Calculations on Cr2N [P-31m] with r2SCAN yield a bulk over shear modulus of 1.34, a longitudinal sound speed of 7.48 km/s, a transverse sound speed of 4.58 km/s, a mean sound speed of 5.05 km/s, a Debye temperature of 692 K and a minimum lattice thermal conductivity of 2.0 W/(m K). Calculations on C8H40N4O16P4 [P2_1/c] with r2SCAN+rVV10 yield a bulk over shear modulus of 1.78, a longitudinal sound speed of 4.84 km/s, a transverse sound speed of 2.74 km/s, a mean sound speed of 3.05 km/s, a Debye temperature of 453 K and a minimum lattice thermal conductivity of 1.4 W/(m K). Calculations on Ti2Cu4GaAl [P4/mmm] with r2SCAN (remark: metallic, and in good metals electrons carry most of the heat) yield a bulk over shear modulus of 2.51, a longitudinal sound speed of 5.74 km/s, a transverse sound speed of 2.93 km/s, a mean sound speed of 3.28 km/s, a Debye temperature of 412 K and a minimum lattice thermal conductivity of 1.1 W/(m K). Calculations on Ca2Pt4Zn3Al [P-4m2] with r2SCAN (remark: metallic, and in good metals electrons carry most of the heat) yield a bulk over shear modulus of 3.93, a longitudinal sound speed of 3.88 km/s, a transverse sound speed of 1.69 km/s, a mean sound speed of 1.91 km/s, a Debye temperature of 216 K and a minimum lattice thermal conductivity of 0.58 W/(m K). With r2SCAN, we obtain for MoPt6Cu [P4/mmm] (remark: metallic, and in good metals electrons carry most of the heat) a bulk over shear modulus of 2.69, a longitudinal sound speed of 4.60 km/s, a transverse sound speed of 2.29 km/s, a mean sound speed of 2.57 km/s, a Debye temperature of 312 K and a minimum lattice thermal conductivity of 0.85 W/(m K). With r2SCAN, we obtain for Ti4V2Mo [R-3m] (remark: metallic, and in good metals electrons carry most of the heat) a bulk over shear modulus of 2.74, a longitudinal sound speed of 5.78 km/s, a transverse sound speed of 2.86 km/s, a mean sound speed of 3.21 km/s, a Debye temperature of 380 K and a minimum lattice thermal conductivity of 1.0 W/(m K). Calculations on LaCuGeF [P4/nmm] with r2SCAN (remark: metallic, and in good metals electrons carry most of the heat) yield a bulk over shear modulus of 1.98, a longitudinal sound speed of 4.86 km/s, a transverse sound speed of 2.67 km/s, a mean sound speed of 2.97 km/s, a Debye temperature of 340 K and a minimum lattice thermal conductivity of 0.84 W/(m K). Calculations on Y4IrAl3 [Pmm2] with r2SCAN (remark: metallic, and in good metals electrons carry most of the heat) yield a bulk over shear modulus of 2.18, a longitudinal sound speed of 4.56 km/s, a transverse sound speed of 2.43 km/s, a mean sound speed of 2.72 km/s, a Debye temperature of 281 K and a minimum lattice thermal conductivity of 0.63 W/(m K). Calculations on cubic perovskite KMnCl3 with r2SCAN+U yield a bulk over shear modulus of 1.94, a longitudinal sound speed of 4.82 km/s, a transverse sound speed of 2.67 km/s, a mean sound speed of 2.97 km/s, a Debye temperature of 301 K and a minimum lattice thermal conductivity of 0.65 W/(m K). Calculations on Pd2CrO6 [P-1] with r2SCAN+rVV10 yield a bulk over shear modulus of 1.77, a longitudinal sound speed of 4.90 km/s, a transverse sound speed of 2.78 km/s, a mean sound speed of 3.09 km/s, a Debye temperature of 412 K and a minimum lattice thermal conductivity of 1.2 W/(m K). With r2SCAN, we obtain for LaYGa [Pnma] (remark: metallic, and in good metals electrons carry most of the heat) a bulk over shear modulus of 2.27, a longitudinal sound speed of 3.77 km/s, a transverse sound speed of 1.99 km/s, a mean sound speed of 2.22 km/s, a Debye temperature of 215 K and a minimum lattice thermal conductivity of 0.46 W/(m K). Calculations on Y4IrSn3 [Pmm2] with r2SCAN (remark: metallic, and in good metals electrons carry most of the heat) yield a bulk over shear modulus of 2.20, a longitudinal sound speed of 4.11 km/s, a transverse sound speed of 2.19 km/s, a mean sound speed of 2.44 km/s, a Debye temperature of 245 K and a minimum lattice thermal conductivity of 0.54 W/(m K).